Relaxed structures from a DFT study of O on C's site at the quadruple Shockley stacking fault (4,4) on (0001) in SiC (P63mc); 4H polytype

They can include metastable forms, forms that only their symmetry keeps from distorting, and reference structures, such as a clean host or a free molecule. Many lattices were held, and may come from another functional. Learned potentials proposed many of the starting structures, and made any amorphous part.

A periodic cell with the fault and a point defect at one site (143 C, 1 O and 144 Si atoms), relaxed in r2SCAN:
288
Lattice="9.2277 -5.3276 0 0 10.6552 0 0 0 30.1986" pbc="T T T"
Si 4.614 -2.664 0.009
Si 7.69 -2.664 0.009
Si 0.001 0 0.009
Si 3.076 0 0.01
Si 6.152 0 0.009
Si 1.538 2.664 0.01
Si 4.614 2.664 0.01
Si 7.69 2.664 0.009
Si 0 5.328 0.009
Si 3.076 5.327 0.009
Si 6.152 5.327 0.009
Si 1.539 7.991 0.009
C 4.615 -2.664 1.896
C 7.691 -2.664 1.896
C 0.001 0 1.896
C 3.077 0 1.897
C 6.153 0 1.896
C 1.539 2.664 1.897
C 4.615 2.664 1.897
C 7.69 2.664 1.896
C 0.001 5.328 1.896
C 3.077 5.328 1.896
C 6.152 5.328 1.896
C 1.539 7.992 1.896
Si 6.153 -3.552 2.524
Si 1.539 -0.888 2.525
Si 4.615 -0.888 2.525
Si 7.691 -0.888 2.525
Si 0.001 1.776 2.525
Si 3.077 1.776 2.525
Si 6.153 1.776 2.525
Si 1.539 4.44 2.525
Si 4.615 4.44 2.525
Si 7.69 4.44 2.525
Si 0.001 7.104 2.524
Si 3.077 7.104 2.525
C 6.153 -3.552 4.404
C 1.539 -0.888 4.406
C 4.615 -0.888 4.406
C 7.691 -0.888 4.405
C 0.001 1.776 4.406
C 3.077 1.776 4.405
C 6.153 1.776 4.406
C 1.539 4.44 4.406
C 4.615 4.44 4.406
C 7.69 4.439 4.405
C 0.001 7.103 4.405
C 3.077 7.104 4.405
Si 7.69 -4.44 5.04
Si 3.077 -1.776 5.041
Si 6.153 -1.776 5.04
Si 1.539 0.888 5.041
Si 4.615 0.888 5.041
Si 7.692 0.887 5.04
Si 0.001 3.552 5.041
Si 3.077 3.552 5.041
Si 6.152 3.552 5.041
Si 1.539 6.216 5.04
Si 4.615 6.217 5.04
Si 0 8.879 5.04
C 3.077 -1.774 6.927
C 6.155 -1.777 6.928
C 1.539 0.888 6.928
C 4.615 0.888 6.928
C 7.693 0.887 6.928
C 0.002 3.551 6.927
C 3.077 3.552 6.928
C 6.152 3.551 6.927
C 1.539 6.218 6.928
C 4.615 6.218 6.927
C 7.689 6.214 6.928
C -0.001 8.878 6.927
Si 6.153 -3.552 7.558
Si 4.618 -0.888 7.555
Si 7.693 -0.889 7.557
Si 0 1.773 7.555
Si 3.077 1.776 7.558
Si 6.154 1.773 7.555
Si 1.54 4.442 7.555
Si 4.614 4.442 7.555
Si 7.689 4.438 7.557
Si 0.001 7.103 7.558
Si 3.077 7.106 7.557
Si 1.536 9.767 7.555
C 6.153 -3.552 9.444
C 9.225 -3.556 9.435
C 4.62 -0.889 9.435
C 7.694 -0.89 9.439
C 3.077 1.775 9.442
C 6.156 1.772 9.435
C 1.54 4.444 9.435
C 4.614 4.444 9.435
C 7.688 4.438 9.439
C 0.001 7.103 9.444
C 3.077 7.106 9.439
C 1.534 9.766 9.435
Si 4.613 -2.662 10.07
Si 7.693 -2.664 10.07
Si 3.077 -0.012 10.058
Si 6.155 -0.002 10.066
Si 1.529 2.669 10.058
Si 4.624 2.669 10.058
Si 7.688 2.663 10.07
Si 0.002 5.325 10.07
Si 3.077 5.33 10.066
Si 6.152 5.325 10.07
Si 9.226 5.326 10.066
Si 1.54 7.993 10.07
C 0.006 0.002 11.95
C 3.077 -0.033 11.929
C 6.148 0.002 11.95
C 1.511 2.679 11.929
C 4.643 2.679 11.929
C 3.076 5.321 11.95
C 7.685 -2.663 11.962
C 9.225 0.004 11.962
C 7.696 2.664 11.961
C 6.156 5.331 11.961
C 1.537 7.985 11.962
C 4.616 7.986 11.962
Si 7.698 -4.439 12.575
Si 6.148 -1.771 12.576
Si 9.223 -1.773 12.565
Si 1.578 0.91 12.568
Si 4.576 0.91 12.568
Si 7.684 0.888 12.576
Si 3.077 3.506 12.568
Si 6.158 3.555 12.565
Si 1.541 6.208 12.576
Si 4.612 6.208 12.575
Si 0.005 8.884 12.575
Si 3.077 8.872 12.565
Si 3.076 1.775 14.439
C 3.076 -1.773 14.476
C 6.153 -1.779 14.478
C 1.48 0.853 14.474
C 4.673 0.853 14.474
C 7.692 0.888 14.478
C 0.004 3.549 14.476
C 6.149 3.549 14.476
C 3.076 3.619 14.474
C 1.537 6.217 14.478
C 4.616 6.216 14.478
C 7.688 6.215 14.478
C 0 8.876 14.478
Si 6.152 -3.553 15.085
Si 4.62 -0.887 15.093
Si 7.688 -0.888 15.092
Si -0.001 1.77 15.093
Si 6.153 1.77 15.093
Si 1.542 4.443 15.093
Si 4.61 4.442 15.093
Si 7.692 4.44 15.092
Si 0.001 7.103 15.085
Si 3.076 7.101 15.092
Si 1.533 9.768 15.093
C 1.563 -0.864 17.004
C 4.589 -0.864 17.005
C 7.688 -0.888 17
C 0.034 1.784 17.004
C 6.118 1.784 17.005
C 1.547 4.405 17.005
C 4.605 4.405 17.005
C 7.692 4.44 17
C 0 7.103 16.997
C 3.076 7.1 17.001
C 6.152 7.102 16.996
O 3.076 1.775 17.299
Si 7.695 -4.442 17.624
Si 6.15 -1.772 17.624
Si 9.221 -1.773 17.634
Si 7.685 0.886 17.624
Si 6.159 3.555 17.634
Si 1.541 6.211 17.624
Si 4.611 6.211 17.624
Si 0.002 8.883 17.624
Si 3.076 8.87 17.634
Si 1.504 0.867 17.669
Si 4.648 0.867 17.668
Si 3.076 3.591 17.669
C 7.692 -4.439 19.514
C 6.15 -1.776 19.514
C 9.225 -1.775 19.52
C 1.541 0.889 19.526
C 4.612 0.889 19.526
C 7.688 0.889 19.514
C 3.076 3.548 19.526
C 6.155 3.553 19.52
C 1.538 6.212 19.514
C 4.615 6.212 19.514
C 0.003 8.879 19.514
C 3.076 8.875 19.52
Si 7.687 -2.664 20.146
Si 9.226 0.001 20.146
Si 7.693 2.663 20.146
Si 6.154 5.329 20.146
Si 1.537 7.988 20.146
Si 4.615 7.988 20.146
Si 3.076 -0.011 20.157
Si 6.16 -0.005 20.151
Si 1.529 2.668 20.157
Si 4.623 2.668 20.157
Si 3.076 5.336 20.151
Si 9.22 5.322 20.151
C 7.689 -2.665 22.03
C 0.001 -0.001 22.031
C 3.076 -0.001 22.034
C 6.152 0 22.031
C 1.538 2.663 22.034
C 4.615 2.663 22.034
C 7.691 2.663 22.03
C 0 5.328 22.03
C 3.076 5.327 22.031
C 6.153 5.328 22.03
C 1.538 7.99 22.03
C 4.614 7.99 22.03
Si 6.152 -3.552 22.661
Si 9.226 -3.552 22.661
Si 4.615 -0.891 22.661
Si 7.691 -0.889 22.66
Si 3.076 1.775 22.663
Si 6.154 1.775 22.661
Si 1.537 4.441 22.661
Si 4.615 4.441 22.661
Si 7.689 4.438 22.66
Si 0 7.103 22.661
Si 3.076 7.104 22.66
Si 1.537 9.765 22.661
C 6.152 -3.552 24.542
C 1.538 -0.889 24.542
C 4.614 -0.889 24.542
C 7.69 -0.889 24.542
C 0 1.775 24.542
C 3.076 1.775 24.543
C 6.152 1.775 24.542
C 1.538 4.439 24.542
C 4.614 4.44 24.542
C 7.69 4.439 24.542
C 0 7.103 24.542
C 3.076 7.103 24.542
Si 7.69 -4.44 25.177
Si 3.076 -1.777 25.177
Si 6.152 -1.777 25.177
Si 1.538 0.887 25.177
Si 4.615 0.887 25.177
Si 7.69 0.887 25.177
Si 0 3.551 25.177
Si 3.076 3.552 25.177
Si 6.152 3.551 25.177
Si 1.538 6.215 25.177
Si 4.614 6.216 25.177
Si 0 8.879 25.177
C 7.69 -4.44 27.064
C 3.076 -1.776 27.064
C 6.152 -1.776 27.064
C 1.538 0.888 27.064
C 4.614 0.888 27.064
C 7.69 0.888 27.064
C 0 3.551 27.064
C 3.076 3.552 27.064
C 6.152 3.551 27.064
C 1.538 6.215 27.064
C 4.614 6.215 27.064
C 0 8.879 27.064
Si 6.152 -3.552 27.692
Si 1.538 -0.888 27.692
Si 4.614 -0.888 27.692
Si 7.69 -0.888 27.692
Si 0 1.775 27.692
Si 3.076 1.776 27.692
Si 6.152 1.776 27.692
Si 1.538 4.439 27.692
Si 4.614 4.439 27.692
Si 7.69 4.439 27.692
Si 0 7.103 27.692
Si 3.076 7.103 27.692
C 6.152 -3.552 29.573
C 1.539 -0.888 29.573
C 4.614 -0.888 29.573
C 7.69 -0.888 29.573
C 0.001 1.776 29.573
C 3.076 1.776 29.573
C 6.152 1.776 29.573
C 1.538 4.439 29.573
C 4.614 4.44 29.573
C 7.69 4.44 29.573
C 0.001 7.104 29.573
C 3.076 7.103 29.573

A periodic cell with the fault and a point defect at one site (143 C, 1 O and 144 Si atoms), relaxed in r2SCAN:
288
Lattice="9.2277 -5.3276 0 0 10.6552 0 0 0 30.1986" pbc="T T T"
Si 7.687 -2.667 0.006
Si 3.073 -0.003 0.006
Si 6.149 -0.003 0.006
Si 9.225 -0.003 0.006
Si 1.535 2.661 0.006
Si 4.611 2.661 0.006
Si 7.687 2.661 0.006
Si 3.073 5.325 0.006
Si 6.149 5.325 0.006
Si 9.225 5.325 0.006
Si 1.535 7.989 0.006
Si 4.611 7.989 0.007
C 7.688 -2.665 1.901
C 3.074 -0.002 1.901
C 6.15 -0.002 1.901
C 9.226 -0.002 1.901
C 1.536 2.662 1.901
C 4.612 2.662 1.901
C 7.688 2.662 1.901
C 3.074 5.326 1.901
C 6.15 5.326 1.901
C 9.226 5.326 1.901
C 1.536 7.99 1.901
C 4.612 7.99 1.901
Si 9.226 -3.553 2.523
Si 4.613 -0.889 2.524
Si 7.688 -0.89 2.524
Si 3.075 1.774 2.524
Si 6.15 1.775 2.524
Si 9.227 1.775 2.524
Si 1.537 4.438 2.524
Si 4.613 4.438 2.524
Si 7.689 4.438 2.523
Si 3.075 7.102 2.524
Si 6.151 7.102 2.524
Si 1.537 9.766 2.523
C 6.152 -3.552 4.412
C 1.538 -0.888 4.412
C 4.614 -0.888 4.412
C 7.69 -0.888 4.412
C 0 1.776 4.412
C 3.076 1.775 4.412
C 6.152 1.776 4.412
C 1.538 4.439 4.412
C 4.614 4.439 4.412
C 7.69 4.439 4.412
C 0 7.103 4.412
C 3.076 7.103 4.412
Si 7.691 -4.44 5.042
Si 3.077 -1.776 5.042
Si 6.152 -1.776 5.042
Si 1.539 0.888 5.042
Si 4.615 0.888 5.042
Si 7.69 0.888 5.042
Si 0.001 3.551 5.042
Si 3.077 3.551 5.042
Si 6.153 3.552 5.042
Si 1.539 6.215 5.042
Si 4.615 6.215 5.042
Si 0.001 8.879 5.042
C 7.693 -4.439 6.937
C 3.078 -1.775 6.937
C 6.154 -1.775 6.936
C 1.54 0.889 6.937
C 4.616 0.889 6.936
C 7.692 0.889 6.936
C 0.002 3.552 6.937
C 3.079 3.552 6.936
C 6.156 3.553 6.937
C 1.541 6.216 6.936
C 4.617 6.216 6.936
C 0.003 8.88 6.936
Si 6.155 -3.551 7.558
Si 1.541 -0.887 7.561
Si 4.616 -0.887 7.56
Si 7.692 -0.887 7.559
Si 0.003 1.777 7.56
Si 3.079 1.777 7.559
Si 6.155 1.777 7.559
Si 1.541 4.44 7.56
Si 4.617 4.441 7.559
Si 7.694 4.442 7.561
Si 0.003 7.105 7.558
Si 3.079 7.104 7.559
C 6.157 -3.549 9.446
C 4.618 -0.885 9.449
C 7.694 -0.885 9.449
C 3.081 1.778 9.448
C 6.157 1.778 9.448
C 1.543 4.441 9.449
C 4.619 4.442 9.448
C 0.005 7.106 9.446
C 3.081 7.105 9.448
C 1.543 -0.885 9.451
C 0.006 1.778 9.45
C 7.698 4.444 9.452
Si 4.62 -2.662 10.072
Si 7.694 -2.661 10.073
Si 0.009 0.005 10.08
Si 3.081 0.003 10.075
Si 6.156 0.003 10.074
Si 1.543 2.666 10.074
Si 4.619 2.666 10.071
Si 7.696 2.667 10.073
Si 0.005 5.331 10.072
Si 3.081 5.329 10.074
Si 6.158 5.331 10.073
Si 1.543 7.993 10.073
C 4.622 -2.661 11.959
C 7.695 -2.66 11.961
C 0.014 0.007 11.977
C 3.084 0.004 11.968
C 6.158 0.004 11.966
C 1.546 2.667 11.968
C 4.62 2.667 11.961
C 7.698 2.668 11.96
C 0.007 5.332 11.959
C 3.083 5.33 11.966
C 6.16 5.332 11.96
C 1.544 7.993 11.961
Si 7.696 -4.435 12.593
Si 3.084 -1.778 12.583
Si 6.158 -1.774 12.589
Si 1.554 0.896 12.601
Si 4.622 0.892 12.583
Si 7.699 0.893 12.587
Si 0.003 3.558 12.583
Si 3.084 3.556 12.582
Si 6.16 3.556 12.581
Si 1.543 6.219 12.589
Si 4.623 6.22 12.587
Si 0.008 8.881 12.593
C 7.701 -4.434 14.475
C 3.085 -1.777 14.465
C 6.158 -1.771 14.476
C 1.569 0.905 14.525
C 4.625 0.894 14.487
C 7.7 0.893 14.472
C 0.004 3.559 14.465
C 3.088 3.557 14.487
C 6.159 3.555 14.463
C 1.545 6.217 14.476
C 4.624 6.221 14.473
C 0.011 8.885 14.475
Si 6.16 -3.548 15.12
Si 1.553 -0.894 15.114
Si 4.616 -0.893 15.1
Si 7.696 -0.883 15.11
Si 0.003 1.791 15.114
Si 3.115 1.797 15.065
Si 6.175 1.786 15.103
Si 1.535 4.443 15.1
Si 7.695 4.442 15.107
Si 4.635 4.453 15.103
Si 0.008 7.108 15.12
Si 3.084 7.105 15.11
O 3.337 1.925 16.875
C 6.144 -3.548 17.005
C 9.192 -3.51 16.975
C 4.593 -0.861 16.989
C 7.69 -0.887 16.999
C 6.165 1.782 16.994
C 1.552 4.407 16.989
C 4.627 4.447 16.994
C 7.667 4.426 16.98
C 0 7.094 17.005
C 3.078 7.102 16.999
C 1.557 9.715 16.975
Si 6.154 -1.776 17.63
Si 9.223 -1.779 17.634
Si 4.688 0.876 17.628
Si 7.703 0.883 17.632
Si 3.103 3.619 17.628
Si 6.161 3.556 17.633
Si 1.539 6.216 17.63
Si 4.617 6.229 17.632
Si 3.072 8.876 17.634
Si 9.213 3.583 17.662
Si 7.71 6.186 17.662
Si 1.015 0.586 17.861
C 6.139 -1.774 19.508
C 9.223 -1.784 19.514
C 4.593 0.899 19.479
C 7.679 0.878 19.511
C 3.076 3.527 19.479
C 6.15 3.55 19.516
C 9.218 3.511 19.54
C 1.534 6.202 19.508
C 4.601 6.21 19.512
C 7.65 6.226 19.54
C 3.067 8.878 19.514
C 1.553 0.896 19.589
Si 7.671 -2.668 20.15
Si 3.07 0 20.149
Si 6.144 -0.005 20.127
Si 9.22 -0.004 20.143
Si 1.536 2.657 20.149
Si 4.613 2.663 20.14
Si 3.068 5.322 20.127
Si 9.202 5.312 20.098
Si 1.526 7.977 20.15
Si 4.607 7.986 20.142
Si 7.687 2.648 20.155
Si 6.137 5.332 20.155
C 7.682 -2.664 22.03
C 3.072 -0.009 22.029
C 6.136 -0.002 22.017
C 9.219 -0.003 22.026
C 1.529 2.663 22.029
C 4.602 2.656 22.021
C 7.675 2.656 22.036
C 3.067 5.314 22.017
C 6.139 5.318 22.035
C 9.208 5.316 22.025
C 1.534 7.983 22.03
C 4.607 7.984 22.026
Si 9.217 -3.564 22.647
Si 3.064 1.768 22.647
Si 1.523 9.763 22.647
Si 4.603 -0.896 22.654
Si 7.682 -0.892 22.651
Si 6.141 1.772 22.654
Si 9.219 1.773 22.651
Si 1.526 4.433 22.654
Si 4.605 4.431 22.654
Si 7.68 4.434 22.658
Si 3.069 7.097 22.651
Si 6.146 7.096 22.651
C 9.22 -3.557 24.538
C 4.608 -0.894 24.54
C 7.68 -0.89 24.538
C 3.068 1.77 24.538
C 6.141 1.769 24.541
C 9.22 1.771 24.54
C 1.53 4.436 24.54
C 4.604 4.432 24.541
C 7.679 4.433 24.546
C 3.07 7.095 24.538
C 6.145 7.098 24.54
C 1.531 9.762 24.538
Si 6.145 -1.781 25.17
Si 9.22 -1.781 25.166
Si 1.529 0.882 25.168
Si 4.605 0.882 25.17
Si 7.682 0.884 25.17
Si 3.067 3.546 25.17
Si 6.143 3.546 25.171
Si 9.22 3.549 25.17
Si 1.531 6.211 25.17
Si 4.607 6.209 25.17
Si 7.684 6.209 25.17
Si 3.068 8.874 25.166
C 6.147 -1.78 27.064
C 9.222 -1.779 27.062
C 1.533 0.884 27.063
C 4.607 0.883 27.064
C 7.684 0.885 27.064
C 3.069 3.547 27.064
C 6.145 3.547 27.065
C 9.222 3.548 27.064
C 1.533 6.212 27.064
C 4.609 6.211 27.064
C 7.684 6.212 27.065
C 3.071 8.874 27.062
Si 9.223 -3.555 27.686
Si 4.609 -0.893 27.686
Si 7.685 -0.891 27.686
Si 3.07 1.772 27.687
Si 6.146 1.772 27.687
Si 9.223 1.772 27.687
Si 1.532 4.436 27.686
Si 4.608 4.435 27.687
Si 7.684 4.436 27.686
Si 3.071 7.1 27.686
Si 6.147 7.099 27.687
Si 1.533 9.763 27.686
C 9.224 -3.554 29.574
C 4.61 -0.891 29.575
C 7.686 -0.891 29.575
C 3.072 1.773 29.575
C 6.148 1.773 29.575
C 9.224 1.773 29.575
C 1.534 4.437 29.575
C 4.61 4.437 29.576
C 7.686 4.437 29.575
C 3.073 7.101 29.575
C 6.148 7.101 29.575
C 1.535 9.764 29.575

A periodic cell with the fault and a point defect at one site (143 C, 1 O and 144 Si atoms), relaxed in r2SCAN:
288
Lattice="9.2277 -5.3276 0 0 10.6552 0 0 0 30.1986" pbc="T T T"
Si 7.694 -2.668 0.008
Si 3.08 -0.004 0.008
Si 6.156 -0.004 0.008
Si 1.543 2.66 0.008
Si 4.619 2.66 0.008
Si 7.694 2.66 0.008
Si 0.005 5.324 0.008
Si 3.081 5.324 0.008
Si 6.156 5.324 0.008
Si 1.543 7.987 0.008
Si 4.618 7.988 0.008
Si 0.004 10.651 0.008
C 4.616 -2.664 1.901
C 7.692 -2.664 1.901
C 0.002 0 1.901
C 3.078 0 1.901
C 6.154 0 1.9
C 1.54 2.664 1.901
C 4.616 2.664 1.9
C 7.692 2.664 1.9
C 0.002 5.327 1.901
C 3.078 5.327 1.901
C 6.154 5.327 1.901
C 1.54 7.991 1.901
Si 6.153 -3.551 2.524
Si 1.539 -0.888 2.524
Si 4.616 -0.887 2.524
Si 7.691 -0.888 2.524
Si 0.001 1.776 2.524
Si 3.078 1.776 2.524
Si 6.154 1.776 2.524
Si 1.54 4.44 2.524
Si 4.615 4.44 2.525
Si 7.691 4.44 2.524
Si 0.002 7.104 2.524
Si 3.078 7.104 2.524
C 6.151 -3.548 4.411
C 9.227 -3.548 4.411
C 1.537 -0.884 4.411
C 4.614 -0.884 4.411
C 7.689 -0.884 4.411
C 3.075 1.78 4.411
C 6.151 1.779 4.411
C 9.227 1.78 4.411
C 1.537 4.443 4.411
C 4.613 4.443 4.411
C 7.689 4.443 4.411
C 3.075 7.107 4.411
Si 7.688 -4.436 5.042
Si 3.075 -1.771 5.041
Si 6.151 -1.771 5.042
Si 9.226 -1.771 5.042
Si 1.537 0.893 5.041
Si 4.613 0.893 5.041
Si 7.689 0.892 5.042
Si 3.075 3.556 5.042
Si 6.151 3.556 5.042
Si 9.226 3.556 5.042
Si 1.537 6.22 5.041
Si 4.613 6.22 5.041
C 7.686 -4.432 6.934
C 3.073 -1.766 6.932
C 6.148 -1.768 6.935
C 9.223 -1.767 6.935
C 1.534 0.897 6.934
C 4.611 0.896 6.934
C 7.686 0.896 6.935
C 3.072 3.56 6.934
C 6.148 3.559 6.934
C 9.224 3.559 6.934
C 1.534 6.224 6.933
C 4.611 6.224 6.934
Si 6.148 -3.544 7.559
Si 9.223 -3.543 7.557
Si 1.534 -0.878 7.557
Si 4.61 -0.879 7.559
Si 7.684 -0.879 7.562
Si 3.072 1.785 7.557
Si 6.148 1.784 7.559
Si 9.224 1.784 7.559
Si 1.533 4.449 7.557
Si 4.61 4.448 7.558
Si 7.685 4.447 7.559
Si 3.072 7.115 7.555
C 6.146 -3.541 9.446
C 9.22 -3.539 9.443
C 1.532 -0.874 9.444
C 4.608 -0.875 9.446
C 3.069 1.788 9.445
C 6.146 1.787 9.447
C 9.222 1.788 9.446
C 1.53 4.454 9.444
C 4.607 4.452 9.445
C 7.683 4.45 9.446
C 3.07 7.121 9.439
C 7.68 -0.875 9.452
Si 9.219 -5.315 10.069
Si 4.608 -2.651 10.07
Si 7.682 -2.652 10.075
Si 3.07 0.013 10.07
Si 6.141 0.015 10.08
Si 9.219 0.013 10.076
Si 1.529 2.678 10.066
Si 4.608 2.675 10.07
Si 7.684 2.675 10.074
Si 3.069 5.348 10.061
Si 6.146 5.339 10.074
Si 1.532 8.006 10.069
C 3.066 5.36 11.942
C 9.216 -5.313 11.955
C 4.608 -2.647 11.957
C 7.681 -2.65 11.962
C 3.066 0.014 11.959
C 6.135 0.018 11.976
C 9.215 0.015 11.965
C 1.529 2.681 11.952
C 4.605 2.68 11.96
C 7.682 2.676 11.962
C 6.145 5.34 11.963
C 1.53 8.011 11.955
Si 3.067 3.591 12.548
Si 7.683 -4.425 12.591
Si 3.07 -1.763 12.585
Si 6.143 -1.762 12.592
Si 9.218 -1.763 12.589
Si 1.524 0.9 12.57
Si 4.593 0.907 12.598
Si 7.676 0.903 12.599
Si 6.146 3.563 12.59
Si 9.219 3.567 12.585
Si 1.525 6.238 12.581
Si 4.607 6.235 12.582
C 3.065 3.618 14.417
C 7.687 -4.427 14.478
C 3.072 -1.766 14.469
C 6.144 -1.76 14.475
C 9.22 -1.766 14.477
C 1.525 0.9 14.459
C 4.565 0.917 14.52
C 7.667 0.902 14.488
C 6.145 3.557 14.478
C 9.221 3.57 14.47
C 1.52 6.245 14.465
C 4.609 6.236 14.469
Si 3.014 1.865 14.986
Si 6.152 -3.54 15.111
Si 9.225 -3.543 15.126
Si 1.539 -0.882 15.098
Si 4.604 -0.888 15.127
Si 7.68 -0.879 15.114
Si 6.121 1.783 15.139
Si 9.208 1.797 15.111
Si 7.683 4.45 15.111
Si 1.515 4.479 15.091
Si 4.614 4.462 15.08
Si 3.066 7.115 15.106
O 2.674 2.221 16.64
C 4.651 -0.986 17.002
C 1.56 -0.898 16.98
C 7.69 -0.899 17.004
C 6.08 1.744 17.028
C 0.057 1.75 17.02
C 9.198 1.794 17.002
C 4.602 4.428 16.974
C 7.68 4.425 17
C 1.494 4.511 16.988
C 3.071 7.09 16.998
C 6.179 7.072 17.002
Si 7.724 -4.458 17.63
Si 6.176 -1.814 17.634
Si 1.691 0.855 17.648
Si 7.656 0.878 17.636
Si 0.002 3.542 17.626
Si 6.134 3.524 17.627
Si 9.226 3.563 17.622
Si 3.025 3.672 17.571
Si 4.622 6.212 17.619
Si 1.509 6.252 17.628
Si 3.089 8.859 17.623
Si 4.555 0.731 17.754
C 3.081 3.508 19.447
C 6.173 -1.8 19.523
C 1.567 0.884 19.527
C 7.703 0.874 19.521
C 0.012 3.542 19.513
C 6.156 3.538 19.51
C 1.546 6.21 19.512
C 4.625 6.199 19.504
C 7.707 6.199 19.516
C 0.013 8.874 19.51
C 3.088 8.871 19.514
C 4.67 0.839 19.613
Si 7.707 -2.683 20.146
Si 0.02 -0.007 20.137
Si 1.545 2.648 20.137
Si 4.63 2.629 20.136
Si 7.701 2.652 20.138
Si 0.012 5.317 20.141
Si 3.085 5.309 20.116
Si 6.165 5.313 20.137
Si 1.55 7.985 20.143
Si 4.627 7.977 20.14
Si 3.1 -0.012 20.166
Si 6.19 -0.03 20.178
C 7.708 -2.681 22.033
C 3.088 -0.022 22.049
C 1.556 2.651 22.023
C 4.623 2.65 22.024
C 7.701 2.651 22.025
C 0.015 5.312 22.03
C 3.089 5.304 22.009
C 6.164 5.313 22.025
C 1.549 7.977 22.029
C 4.627 7.974 22.028
C 0.017 10.639 22.028
C 6.182 -0.029 22.059
Si 4.627 4.423 22.649
Si 3.088 7.086 22.646
Si 4.631 -0.907 22.664
Si 7.712 -0.909 22.671
Si 0.017 1.759 22.654
Si 3.09 1.759 22.656
Si 6.165 1.758 22.654
Si 1.552 4.424 22.651
Si 7.703 4.426 22.652
Si 0.011 7.089 22.653
Si 6.166 7.089 22.654
Si 1.55 9.751 22.663
C 4.626 -0.904 24.549
C 0.015 1.763 24.542
C 3.087 1.763 24.543
C 6.162 1.764 24.542
C 1.551 4.427 24.539
C 4.625 4.428 24.538
C 7.7 4.428 24.54
C 0.01 7.091 24.541
C 3.086 7.087 24.536
C 6.164 7.091 24.541
C 1.547 9.752 24.547
C 7.708 -0.904 24.553
Si 6.165 -1.789 25.176
Si 1.55 0.875 25.174
Si 4.625 0.875 25.173
Si 7.701 0.875 25.174
Si 0.015 3.538 25.177
Si 3.088 3.54 25.171
Si 6.162 3.541 25.171
Si 1.548 6.203 25.17
Si 4.625 6.203 25.17
Si 7.702 6.204 25.171
Si 0.009 8.867 25.174
Si 3.086 8.865 25.173
C 6.161 -1.785 27.068
C 1.547 0.879 27.067
C 4.622 0.879 27.066
C 7.698 0.879 27.066
C 0.011 3.542 27.068
C 3.085 3.543 27.065
C 6.16 3.544 27.064
C 1.546 6.207 27.064
C 4.622 6.207 27.064
C 7.699 6.207 27.065
C 0.007 8.87 27.066
C 3.084 8.869 27.066
Si 4.622 -0.897 27.689
Si 7.699 -0.896 27.689
Si 0.009 1.767 27.69
Si 3.084 1.768 27.689
Si 6.16 1.768 27.689
Si 1.547 4.432 27.69
Si 4.622 4.432 27.688
Si 7.697 4.432 27.689
Si 0.008 7.095 27.689
Si 3.084 7.095 27.689
Si 6.16 7.095 27.689
Si 1.545 9.758 27.689
C 4.619 -0.892 29.576
C 7.695 -0.892 29.576
C 0.005 1.771 29.576
C 3.081 1.772 29.576
C 6.157 1.772 29.575
C 1.544 4.435 29.576
C 4.619 4.435 29.575
C 7.694 4.435 29.576
C 0.005 7.099 29.576
C 3.081 7.099 29.576
C 6.157 7.099 29.576
C 1.543 9.763 29.576
